Task: estimate the DFT (r2SCAN) result for Cr<sub>2</sub>FeO<sub>8</sub>Sr (space group P-3m1) (-2% uniaxial strain along [11-20]).
Answer: net magnetization 0.33 μ_B/atom

Q: What does DFT (PBEsol) give for Mn<sub>7</sub>Ni (space group Pmmm) (+3% biaxial strain in the (001) plane) (remark: doubtful)?
A: The net magnetization is 0.19 μ_B/atom.

Q: What does r2SCAN-L give for FeMnPdRh (space group I-4m2)?
A: The net magnetization is 0.07 μ_B/atom.

Q: What does vdW-DF2 give for CGd<sub>2</sub>N<sub>2</sub>O<sub>2</sub> (space group P-3m1)?
A: The net magnetization is 2.00 μ_B/atom.